Task: estimate the PET-OMat-S (machine-learned potential) result for Ag4AlGa (P321).
Answer: formation energy -0.07 eV per atom

Q: What does PET-OMAD-S (machine-learned potential) give for magnesium molybdenum silicide (MgMo2Si2) (P4/mbm, no. 127)?
A: The formation energy is -0.39 eV per atom.